Calculations on the aqueous conversion of [SbF2(OH)(H2O)2] (distorted square pyramidal, singlet) to [SbF2(OH)] (trigonal pyramidal, singlet) (water in the balanced reaction taken as liquid) with r2SCAN-D4/SMD//B3LYP-D4 with no outer waters (remark: not checked against measurements) yield a standard Gibbs free energy change at 25 °C of -13.6 kJ mol⁻¹.
With r2SCAN on HSE06 geometries, we obtain for a tin-vacancy complex in elemental silicon-I (charge -1, spin 1/2, about C2h symmetry, nucleus: Si with 4 Si at 2.36 to 2.39 Å, 3.93 Å from the atom with the most spin, mean of 4 alike) (remark: sensitive to the k-mesh) an integrated spin magnetization in the atom's Voronoi volume of 0.013 electrons.